1. ordered InBr0.25Cl0.75 (space group Pmn2_1, No. 31): HSE06 hybrid DFT calculated monolayer bandgap Eg 3.53 eV
2. monoclinic hafnium oxide, Vac_Hf-Vac_O associate: HSE06 hybrid DFT (remark: the host may rearrange around v_Hf–v_O(+2); a lower state of v_Hf–v_O(+2) may be missing; shallow levels aren't counted) max. stable charge state 2 e
3. chalcopyrite MgSnAs2(101) surface, terminated by half a layer of As, with Mg, As and Sn beneath: r2SCAN+rVV10 outward relaxation of surface As atoms relative to the slab center -0.35 angstrom
4. Ag10Si4O13 (space group P-1), self-trapped hole: r2SCAN meta-GGA polaron binding energy 0.35 eV, energy level above the valence band maximum 0.88 eV, energy cost of the lattice distortion 0.53 eV
5. Tl4ScBr7 (space group C2/m): r2SCAN+rVV10 ΔHf -1.26 eV atom⁻¹
6. cubic yttrium oxide, Si_Y-Si_Y associate: HSE06 hybrid DFT (remark: the host may rearrange around Si_Y–Si_Y(+4); shallow levels aren't counted) max. stable charge state 4 e
7. Sr4Te3Se (space group P2/c), (121) surface, ending in Sr4Te3Se over Sr4Te3Se: r2SCAN+rVV10 outward relaxation of surface Sr atoms relative to the slab center -0.09 angstrom, outward relaxation of surface Se atoms relative to the slab center -0.10 angstrom, outward relaxation of surface Te atoms relative to the slab center 0.10 angstrom
8. Bi2Mo3O12 (space group P21/c), Pb on Bi's site, site 4e at 0.09 0.13 0.42, in the growth that favours it most: r2SCAN with HSE06 band edges (remark: further charges may be stable) formation energy E_f of the defect with charge +1 for a Fermi level at the top of the valence band 0.78 eV, formation energy E_f of the defect with charge 0 for a Fermi level at the top of the valence band 1.79 eV, formation energy E_f of the defect with charge -1 for a Fermi level at the top of the valence band 2.65 eV
9. YMg5Rh6(001) surface (space group Cmmm, No. 65), terminated by half a layer of YMg2, with 3 Rh beneath: r2SCAN meta-GGA tensile surface stress τ averaged over in-plane directions 1.8 N/m
10. GeAs (germanium arsenide) (space group C2/m, No. 12): HSE06 hybrid DFT calculated monolayer bandgap Eg 2.18 eV
11. La3YO6 (space group Ia-3, No. 206), Vac_O, at the defect's most favorable μ limit: r2SCAN with HSE06 band edges (remark: further charges may be stable) E_form (EF at midgap) -1.79 eV
12. Nb1.5Mo0.5O5 (space group C2/c), random alloy: r2SCAN meta-GGA ΔHf -2.67 eV atom⁻¹
13. 9R-cesium nickel fluoride(01-12) surface, terminated by half a layer of F, with Cs beneath: r2SCAN+U surface energy per unit area 0.45 J m⁻²
14. CuAu-ordered Ga2SbAs (space group P-4m2), neutral Sb vacancy, Sb-rich: r2SCAN+rVV10 formation energy of the unrelaxed defect 3.47 eV
15. Zn0.9Cd0.1Te (space group P6_3mc, No. 186), randomly substituted solid solution: HSE06 hybrid DFT calculated band gap 2.24 eV
16. InGaZnO4 (IGZO) (space group P2/m, No. 10), Vac_O-Vac_O associate, ordered alloy structure: PBE0 ε(2+/0) − Ev 3.28 eV